{"compound": "clean Si(100)-p(2×2) buckled-dimer surface after addition of 10.2 Br atoms per nm²", "system": "recoil ejection of Br from the surface, kick along the outward normal to the Br atom, which has 1 Br-Si bond to the surface and is outermost, 1.18 nm² cell at 0 K", "method": "r2SCAN molecular dynamics", "remark": "not checked against measurements", "est. post-escape outward K.E. of Br3Si (recoil energy 3.014 eV) [eV]": 0.06, "est. post-escape outward K.E. of Br3Si (recoil energy 3.425 eV) [eV]": 0.53, "est. post-escape outward K.E. of Br3Si (recoil energy 4.422 eV) [eV]": 0.96, "est. post-escape outward K.E. of Br3Si (recoil energy 5.269 eV) [eV]": 1.20}